We ran r2SCAN+U on the copper cobalt scandium oxide Cu2CoScO5 (Cmce, orthorhombic) and found that its max. atomic moment is 0.64 μ_B, its J_s is 0.00 T and its energy of the lowest non-ferromagnetic order relative to the ferromagnetic state is -13 meV per magnetic atom.
We ran r²SCAN on the Gd-Ni-Pb compound Gd3Ni2Pb (I4cm, tetragonal) (remark: the magnetic order is undecided) and found that its max. atomic moment is 7.33 μ_B, its J_s is 0.00 T, its magnitude of the spin polarization at the Fermi level is 0.00 % and its energy of the lowest non-ferromagnetic order relative to the ferromagnetic state is -2 meV per magnetic atom.
We ran r²SCAN on the holmium manganese iron silicide HoMnFeSi2 (Cccm, orthorhombic) (remark: 4f moments left out) and found that its max. atomic moment is 2.36 μ_B, its J_s is 0.00 T, its magnitude of the spin polarization at the Fermi level is 0.00 % and its energy of the lowest non-ferromagnetic order relative to the ferromagnetic state is -12 meV per magnetic atom.
When Co3Al (P4/mmm) is calculated with r²SCAN, the max. atomic moment is 2.17 μ_B, the J_s is 1.27 T, the magnitude of the spin polarization at the Fermi level is 59 % and the energy of the lowest non-ferromagnetic order relative to the ferromagnetic state is 32 meV per magnetic atom.
When the silver indium chromium sulfide AgInCr4S8 (F-43m, cubic) is calculated with r²SCAN, the max. atomic moment is 2.78 μ_B, the J_s is 0.52 T and the energy of the lowest non-ferromagnetic order relative to the ferromagnetic state is 5 meV per magnetic atom.
We ran r²SCAN on the yttrium cobalt silicide YCoSi2 (P2_1/m, monoclinic) and found that its max. atomic moment is 0.60 μ_B, its J_s is 0.11 T, its magnitude of the spin polarization at the Fermi level is 32 % and its energy of the lowest non-ferromagnetic order relative to the ferromagnetic state is 10 meV per magnetic atom.
When Fe6PdCuAl8 (P4/mmm) is calculated with r²SCAN, the max. atomic moment is 2.24 μ_B, the J_s is 0.24 T, the magnitude of the spin polarization at the Fermi level is 46 % and the energy of the lowest non-ferromagnetic order relative to the ferromagnetic state is -56 meV per magnetic atom.
When the Mn-Ag-Au compound MnAg2Au2 (C2/m, monoclinic) is calculated with r²SCAN, the max. atomic moment is 4.27 μ_B, the J_s is 0.60 T, the magnitude of the spin polarization at the Fermi level is 13 % and the energy of the lowest non-ferromagnetic order relative to the ferromagnetic state is 18 meV per magnetic atom.
When the nickel cobalt tin oxide NiCoSnO5 (P-1, triclinic) is calculated with r2SCAN+U+rVV10, the max. atomic moment is 1.10 μ_B, the J_s is 0.00 T and the energy of the lowest non-ferromagnetic order relative to the ferromagnetic state is -7 meV per magnetic atom.
When the cadmium iron sulfide CdFe2S4 (P-3m1, trigonal) is calculated with r2SCAN+rVV10, the max. atomic moment is 3.41 μ_B, the J_s is 0.00 T and the energy of the lowest non-ferromagnetic order relative to the ferromagnetic state is -374 meV per magnetic atom.
When TiV2O6 (Pmn21) is calculated with r2SCAN+U (remark: the magnetic order is undecided), the max. atomic moment is 0.83 μ_B, the J_s is 0.26 T and the energy of the lowest non-ferromagnetic order relative to the ferromagnetic state is 0.0 meV per magnetic atom.
We ran r²SCAN on CuZn2FeO4 (P-3m1) and found that its max. atomic moment is 3.94 μ_B, its J_s is 0.00 T and its energy of the lowest non-ferromagnetic order relative to the ferromagnetic state is -39 meV per magnetic atom.
When the gadolinium zinc oxide GdZn3O4 (P-3m1, trigonal) is calculated with r²SCAN (remark: the magnetic order is undecided), the max. atomic moment is 6.81 μ_B, the J_s is 0.00 T, the magnitude of the spin polarization at the Fermi level is 0.00 % and the energy of the lowest non-ferromagnetic order relative to the ferromagnetic state is -3 meV per magnetic atom.
When the Mg-Co-Ni-Al compound Mg3CoNiAl (F-43m, cubic) is calculated with r²SCAN, the max. atomic moment is 1.52 μ_B, the J_s is 0.00 T, the magnitude of the spin polarization at the Fermi level is 0.00 % and the energy of the lowest non-ferromagnetic order relative to the ferromagnetic state is -11 meV per magnetic atom.
When HfNb3Mn4Ge4 (P-62m) is calculated with LDA (remark: the magnetic order is undecided), the max. atomic moment is 1.25 μ_B, the J_s is 0.00 T, the magnitude of the spin polarization at the Fermi level is 1 % and the energy of the lowest non-ferromagnetic order relative to the ferromagnetic state is -33 meV per magnetic atom.
When the La-V-Co compound La2VCo16 (R3m, rhombohedral) is calculated with r²SCAN, the max. atomic moment is 1.90 μ_B, the J_s is 1.13 T and the magnitude of the spin polarization at the Fermi level is 56 %.
We ran r2SCAN+U on CoFeSc2GaO7 (Pmma, orthorhombic) and found that its max. atomic moment is 3.79 μ_B and its energy of the lowest non-ferromagnetic order relative to the ferromagnetic state is -125 meV per magnetic atom.
We ran r²SCAN on the lithium gadolinium hafnium oxide LiGdHfO4 (Pnma, orthorhombic) (remark: the magnetic order is undecided) and found that its max. atomic moment is 6.85 μ_B, its J_s is 0.00 T and its energy of the lowest non-ferromagnetic order relative to the ferromagnetic state is 0.0 meV per magnetic atom.
We ran r²SCAN on the barium manganese nitride BaMn2N2 (I4/mmm, tetragonal) and found that its max. atomic moment is 3.28 μ_B, its J_s is 0.00 T and its energy of the lowest non-ferromagnetic order relative to the ferromagnetic state is -670 meV per magnetic atom.
We ran r2SCAN+rVV10 on MnFeSe2I (Pmmm) (remark: the magnetic order is undecided) and found that its max. atomic moment is 3.74 μ_B, its J_s is 0.00 T, its magnitude of the spin polarization at the Fermi level is 0.00 % and its energy of the lowest non-ferromagnetic order relative to the ferromagnetic state is -394 meV per magnetic atom.
We ran r2SCAN+rVV10 on the yttrium chromium arsenide YCr2As3 (P2_1/m, monoclinic) and found that its max. atomic moment is 2.95 μ_B, its J_s is 0.00 T, its magnitude of the spin polarization at the Fermi level is 11 % and its energy of the lowest non-ferromagnetic order relative to the ferromagnetic state is -66 meV per magnetic atom.
When K16LiCaV8Mn6H48 (Fm-3m, cubic) is calculated with r2SCAN+rVV10, the max. atomic moment is 3.52 μ_B, the J_s is 0.49 T, the magnitude of the spin polarization at the Fermi level is 100 % and the energy of the lowest non-ferromagnetic order relative to the ferromagnetic state is -33 meV per magnetic atom.
When the manganese silicide Mn2Si (Fm-3m, cubic) is calculated with r²SCAN, the max. atomic moment is 3.79 μ_B and the J_s is 0.00 T.
We ran r2SCAN+U on FeInO3 (P63/mmc) and found that its max. atomic moment is 3.82 μ_B, its J_s is 0.00 T and its energy of the lowest non-ferromagnetic order relative to the ferromagnetic state is -200 meV per magnetic atom.